First-principles data

According to r²SCAN on HSE06 geometries, the copper-lanthanum pair (Cuᵢ–La(Hf)) in monoclinic hafnia [No. 14] (charge +1, spin 1/2, about C1 symmetry, nucleus: O with 1 Cu at 1.91 Å and 3 Hf at 2.13 to 2.20 Å, 1.91 Å from the atom with the most spin) (remark: in a test radical the isotropic part was over 25% off the all-electron value) has a ¹⁷O Fermi contact term of -37.5 MHz and an axial component of the ¹⁷O hyperfine tensor, (A∥ − A_iso)/2 of -19.4 MHz.